Computed values

compound  symmetry  functional  spin magnetic moment of U [μ_B]
tetragonal UB₄  P4/mbm  rev-vdW-DF2  0.00